crystal; symmetry; case; theory; remark; result
tetragonal magnesium silver indium selenide Mg2AgInSe4; I-42m; 2 GPa; r2SCAN meta-GGA; -; "lowest zone-center optical phonon frequency (negative if imaginary) 40.89 1/cm; average ε_∞ 5.603; mean long-wavelength refractive index 2.367"
cubic Li-Y-Au-In compound LiYAuIn; F-43m; -; DFT (PBEsol); -; lowest zone-center optical phonon frequency (negative if imaginary) 116.6 1/cm
Mn3Rh; Pm-3m; +0.75% biaxial strain in the (001) plane; HSE06 hybrid DFT; doubtful: the cell isn't fully relaxed; lowest zone-center optical phonon frequency (negative if imaginary) 177.1 1/cm
NaTlCdS2; C2/m; -; DFT (PBEsol); -; lowest zone-center optical phonon frequency (negative if imaginary) 31.24 1/cm
monoclinic barium zinc phosphide Ba3Zn2P4; C2/m; -; r2SCAN meta-GGA; -; lowest zone-center optical phonon frequency (negative if imaginary) 51.21 1/cm
orthorhombic AlSBr; Pmn21; lattice parameters set to GaSBr values; BEEF-vdW; -; lowest zone-center optical phonon frequency (negative if imaginary) 44.91 1/cm
tetragonal Ir-Pt-Al compound IrPtAl2; P4/mmm; -; HSE06 hybrid DFT; -; lowest zone-center optical phonon frequency (negative if imaginary) 77.72 1/cm
tetragonal ordered Sn0.5Ge0.5S2; I-4; +4.5% isotropic strain within the (100) plane; r2SCAN meta-GGA; -; lowest zone-center optical phonon frequency (negative if imaginary) 74.65 1/cm
tetragonal ordered Al2Sb0.5P0.5Bi; I-4; -; r2SCAN meta-GGA; -; lowest zone-center optical phonon frequency (negative if imaginary) 59.86 1/cm
Hf3Pb; Cmcm; -; DFT (PBEsol); -; lowest zone-center optical phonon frequency (negative if imaginary) 53.61 1/cm
tetragonal ordered Ba0.25Ca0.75Se; P4/mmm; 6 GPa; DFT (PBEsol); -; "lowest zone-center optical phonon frequency (negative if imaginary) 42.53 1/cm; average ε_∞ 6.163; mean long-wavelength refractive index 2.482; linear birefringence (e-ray index minus o-ray index) 0.005"
tetragonal potassium platinum fluoride K2PtF4; P4/mmm; -; DFT (PBEsol); -; lowest zone-center optical phonon frequency (negative if imaginary) 78.11 1/cm